First-principles data

## anatase TiO2 (space group I4_1/amd), Co on the Ti site (Co_{Ti}), charge -1, spin 2, about Cs symmetry, nucleus: Co with 6 O at 1.88 to 2.09 Å, part of the defect and with the most spin
DD-PBE0 on HSE06 geometries results
remark: not checked against measurements
quadrupole coupling eQVzz/h of ⁵⁹Co: 200 MHz

## pristine Cu(111), W atom (in Cl4W; bonded to 4 Cl, and to 4 Cu of the surface) of the adsorbed product of the step WCl5 → WCl4* + Cl*, coverage 1.14 per nm²
PBEsol ΔSCF on r2SCAN+rVV10 geometries results
remark: not checked against measurements; may be in another magnetic state; the product may have lower forms; less sure for a transition metal in a compound
core-level W 4f7/2 binding-energy shift (relative to W bonded to 6 F in gaseous WF6, after adding the adsorbate-free surface's work function): -8.54 eV

## Ta-site Be in amorphous Ta50C25N25, mean over sites
r²SCAN results
remark: not checked against measurements; a learned potential made the glass; only 2 sites gave a value; sites were chosen for an easy hop of the host's atom
barrier to hop into a neighbouring Ta vacancy: 0.44 eV

## monoclinic Ga2O3, Mg-Cl pair (Mg_{Ga}–Cl_{O}), charge 0, on the Ga site with 6 O at 1.94 to 2.07 Å and the O site with 3 Ga at 1.84 to 1.94 Å
r²SCAN results
remark: such values missed their lab check
initial-state O 1s binding-energy shift from the perfect crystal (one atom 3.2 Å from the defect's centre, the 2nd highest in value of 3 sorts there): -0.08 eV
initial-state O 1s binding-energy shift from the perfect crystal (one atom 3.2 Å from the defect's centre, the highest in value of 3 sorts there): 0.01 eV
initial-state O 1s binding-energy shift from the perfect crystal (one atom 3.9 Å from the defect's centre, the 3rd highest in value of 3 sorts there): -0.06 eV
initial-state O 1s binding-energy shift from the perfect crystal (one atom 3.9 Å from the defect's centre, the 2nd highest in value of 3 sorts there): 0.23 eV
initial-state O 1s binding-energy shift from the perfect crystal (one atom 3.9 Å from the defect's centre, the highest in value of 3 sorts there): 0.30 eV

## amorphous Si3N4 with 4.3 NH2 and 4.3 NH per nm², band of the Si-N stretch of NH2 bonded to Si (2 modes per cell) at the reacting site after the step N-H* + Hf(NMe2)4 → N-Hf(NMe2)3* + HNMe2, 1.2 nm² cell
r2SCAN+rVV10 results
remark: such values missed their lab check in r2SCAN+rVV10; one small patch, and a learned potential made the glass; the product may have lower forms
harmonic wavenumber (intensity-weighted mean): 822 cm-1
harmonic wavenumber with D in place of H: 787 cm-1

## single Co adatom on the Ta(110) surface alloy with 25 at.% Mn in the outermost layer
RPBE results
remark: not checked against measurements; a lower route may have been missed; a lower site may have been missed; the adatom is partly embedded, or the surface buckles under it; functionals disagree on its spin; the clean slab's structure differs between functionals; the added element's arrangement is assumed
hopping diffusion barrier in the easiest direction: 0.732 eV

## Zr (space group P6_3/mmc), Nb diffusion via vacancies, on Zr's site, paired with a vacancy of Zr
RPBE on r2SCAN geometries results
remark: the same calculation in r2SCAN missed its lab check on differences between solutes
activation energy of diffusion with equilibrium vacancies: 2.65 eV
activation energy of diffusion at a fixed vacancy concentration: 0.59 eV

## IrAl (space group Pm-3m), Fe on Ir's site
PBEsol on r2SCAN geometries results
magnetic moment of Fe: 0 μB

## bare Ni(111), reaction H2 → H* + H* (dissociative adsorption), 0.83 nm² cell
rev-vdW-DF2//r2SCAN+rVV10 results
remark: r2SCAN+rVV10 missed its lab check on barriers
activation barrier (from the adsorbed state): 0.07 eV
transition-state energy (relative to the separated reactants): -0.17 eV
reverse barrier: 0.89 eV
overall barrier (largest rise from any state to a later one): 0.07 eV

## SiF4 on the aminated (001) surface of monoclinic HfO2, carrying 3.8 bridging NH2 and 3.8 bridging OH groups per nm², coverage 0.95 per nm², intact
r2SCAN+rVV10 results
remark: the surface is metastable, as it has a lower form
deformation energy of the surface: 0.66 eV
deformation energy of the adsorbate: 3.02 eV
interaction energy of the deformed adsorbate and surface: -4.99 eV
nonlocal dispersion term of the adsorption energy: -0.35 eV
zero-point energy change on adsorption: 0.02 eV
highest harmonic wavenumber of the adsorbate: 924 cm-1

## Al,Cl-codoped polar orthorhombic ZrO2 (Pca2₁) with Al on 3.12% of cation sites and Cl on 1.56% of anion sites, stress-free, one quasi-random Zr31AlO63Cl cell, uniform polarization reversal with the polar and spacer layers swapping roles
LDA results
remark: not checked against measurements
switching barrier: 36.2 meV per formula unit
energy of the reversed state relative to the start, with the dopants left in place: 23.6 meV per formula unit
spontaneous polarization (half the charge switched along c): 50.2 μC/cm²

## otherwise H-terminated Si0.25Ge0.75(001)-(2×1), reaction Cl* + H* → HCl(g) (recombinative desorption) at neighbouring atoms of two dimers in one row (Si-Cl and Si-H), 2.51 nm² cell
r2SCAN+rVV10 results
remark: this method missed its lab check on barriers; a lower path may exist; one random arrangement of the alloy
activation barrier: 3.03 eV
reverse barrier (from the adsorbed products): 0.06 eV
overall barrier (largest rise from any state to a later one, desorption included): 3.19 eV